First-principles data

crystal, case, functional, remark, "static dielectric constant in the c-plane, strain-clamped", clamped static relative permittivity along the c axis
wurtzite Zn₀.₆₇Mg₀.₃₃O with zirconium substituted on 2.08% of cation sites and a compensating cation-vacancy concentration of 2.08% of cation sites, "fully relaxed, single Zn₃₀Mg₁₆ZrO₄₈ SQS", r2SCAN, not checked against measurements, 7.46, 9.67
wurtzite Al0.67Sc0.33N with Ca on 4.17% of the cation sites and O on 4.17% of the anion sites, "stress-free, one quasi-random Al30Sc16Ca2N46O2 cell", r2SCAN, -, 9.60, 14.29
w-Ga₀.₇₅Sc₀.₂₅N:La with La at 12.5% of cation sites, "fully relaxed, single Ga₃₀Sc₁₂La₆N₄₈ SQS", LDA, not checked against measurements, 13.22, 17.17
wurtzite AlN with Si on 6.25% of the cation sites and compensating vacancies on 2.08% of the cation sites, "stress-free, one quasi-random Al44Si3N48 cell", r2SCAN, -, 7.94, 9.33